DFT results

Rh$_{2}$CdSn$_{3}$ in Fmmm | DFT (PBEsol) | density of states within about 0.2 eV of the Fermi level 0.600 states/eV per atom | shear modulus (Hill average) 36.39 GPa | Young's modulus (Hill average) 97.74 GPa | Poisson's ratio (Hill average) 0.343 | longitudinal speed of sound in a polycrystal 4.127 km/s | transverse speed of sound in a polycrystal 2.018 km/s
LaHCl$_{2}$ in R3m | SevenNet-l3i5+D3(BJ) (machine-learned potential) | volume 22 Å³ per atom
MgSnTe in F$\bar{4}$3m | DFT (r2SCAN) | formation energy 0.2 eV per atom
BaSr2I6 in R-3m | HISS | computed smallest direct gap 5.194 eV
InAlO$_{3}$ in R3m, +1% [11$\bar{2}$0] uniaxial strain | DFT (PBEsol) (remark: without LO-TO splitting) | highest zone-center phonon frequency 647 cm⁻¹
Nb3Si2 in P4/mbm | DFT (PBEsol) | density of states within about 0.4 eV of the Fermi level 0.591 states/eV per atom
InGa3As4 in Pmm2, +1% biaxial strain in the (010) plane, other dimensions held | PET-OMAD-S (machine-learned potential) | lowest optical phonon at the zone centre (negative if imaginary) 51.61 cm⁻¹
Mo$_{2}$PtNi in Pmmm | hybrid DFT (HSE06) (remark: doubtful: it includes the strain energy of another functional's geometry) | formation energy -0.1 eV per atom